Computed values

- TaC (Fm-3m), Li_i migration: r²SCAN (remark: not checked against measurements) E_m (3D) 1.84 eV, solution energy at the highest saddle point, relative to bulk Li 6.27 eV
- MoSi2 (I4/mmm), Ru migration by the interstitial mechanism: RPBE on r2SCAN geometries (remark: not checked against measurements) migration energy in the (001) plane 2.14 eV, E_m (3D) 2.61 eV